{"compound": "PtPb2F8", "space_group": "C2/m", "method": "r²SCAN", "nearest neighbours (Pt–F) [Å]": 1.94, "nearest neighbours (Pb–F) [Å]": 2.35}
{"compound": "Cu3RbS2", "space_group": "C2/m", "method": "r²SCAN", "bulk over shear modulus": 2.25, "longitudinal sound speed [km/s]": 3.92, "transverse sound speed [km/s]": 2.07, "mean sound speed [km/s]": 2.32, "Debye temperature [K]": 260, "minimum lattice thermal conductivity [W/(m K)]": 0.64}